Computed values

1. oxygen vacancy in amorphous Ga–Zn–O (Ga:Zn = 2:1), N = 168 atoms, sample 5, EF − E_CBM = 0, with respect to ½O2: HISS (remark: a learned potential made the glass; not checked against measurements; corrected for the glass's own relaxation) formation energy at the most stable site (charge 0) 3.39 eV
2. interstitial H in amorphous Ga-Zn oxide (Ga:Zn = 1:5), 150-atom sample no. 4, Fermi level at the conduction band minimum, against ½H2: HSE06 (remark: a learned potential made the glass; not checked against measurements; includes a lasting rearrangement of the glass) formation energy at the most stable site (charge -1, as a hydroxyl beside two trapped electrons) 0.13 eV
3. oxygen vacancy (V_O) in amorphous indium gallium zinc oxide with In:Ga:Zn = 2:1:3, N = 162 atoms, sample 3, EF − E_CBM = 0, with respect to ½O2: HSE06 (relaxed in HSE06) (remark: a learned potential made the glass; not checked against measurements; corrected for the glass's own relaxation) formation energy at the most stable site (charge +2) 1.48 eV
4. H_i in a-InGaZnO4 (quench rate 270 K/ps), N = 168 atoms, sample 4, EF − E_CBM = 0, with respect to ½H2: HISS (remark: a learned potential made the glass; not checked against measurements; includes a lasting rearrangement of the glass) formation energy at the most stable site (charge -1, as a hydroxyl beside two trapped electrons) -1.17 eV
5. oxygen vacancy (V_O) in amorphous indium gallium zinc oxide with In:Ga:Zn = 5:1:3, N = 168 atoms, sample 6, EF − E_CBM = 0, with respect to ½O2: DD-PBE0 (remark: a learned potential made the glass; not checked against measurements) formation energy at the most stable site (charge +2) 1.92 eV, formation energy at the most stable site (charge 0) 2.53 eV
6. interstitial H in amorphous In-Ga-Zn oxide (In:Ga:Zn = 10:1:1), 177-atom sample no. 5, Fermi level at the conduction band minimum, against ½H2: r2SCAN (remark: a learned potential made the glass; not checked against measurements; includes a lasting rearrangement of the glass) formation energy at the most stable site (charge -1, as a hydroxyl beside two trapped electrons) 0.50 eV
7. H_i defect in amorphous In-Ga-Zn oxide, cation ratio In:Ga:Zn = 4:1:1, N = 174 atoms, sample 4, EF − E_CBM = 0, with respect to ½H2: HISS (remark: a learned potential made the glass; not checked against measurements; includes a lasting rearrangement of the glass) formation energy at the most stable site (charge -1, as a hydroxyl beside two trapped electrons) -0.11 eV
8. H_i defect in amorphous In-Ga-Zn oxide, cation ratio In:Ga:Zn = 1:3:6, N = 154 atoms, sample 5, EF − E_CBM = 0, with respect to ½H2: r2SCAN (remark: a learned potential made the glass; not checked against measurements) formation energy at the most stable site (charge +1) -0.95 eV, formation energy at the most stable site (charge -1, counting only the hydride at -1) 0.82 eV
9. oxygen vacancy (V_O) in amorphous indium gallium zinc oxide with In:Ga:Zn = 2:1:2, N = 161 atoms, sample 2, EF − E_CBM = 0, with respect to ½O2: HISS (remark: a learned potential made the glass; not checked against measurements) formation energy at the most stable site (charge +2) 2.68 eV, formation energy at the most stable site (charge 0) 2.34 eV
10. amorphous indium zinc oxide (In:Zn = 1:3 in atomic ratio) with interstitial hydrogen, N = 153 atoms, sample 3, EF − E_CBM = 0, with respect to ½H2: HSE06 (remark: a learned potential made the glass; not checked against measurements; the trap may ionise in a larger cell) formation energy at the most stable site (charge -1, as a hydroxyl beside two trapped electrons) 0.83 eV
11. oxygen vacancy (V_O) in amorphous indium gallium zinc oxide with In:Ga:Zn = 4:2:3, N = 168 atoms, sample 2, EF − E_CBM = 0, with respect to ½O2: DD-PBE0 (remark: a learned potential made the glass; not checked against measurements) formation energy at the most stable site (charge +2) 2.50 eV, formation energy at the most stable site (charge 0) 2.03 eV
12. a-Ga2O3:H_i, N = 180 atoms, sample 8, EF − E_CBM = 0, with respect to ½H2: r2SCAN (remark: a learned potential made the glass; not checked against measurements; includes a lasting rearrangement of the glass) formation energy at the most stable site (charge -1, as a hydroxyl beside two trapped electrons) 0.46 eV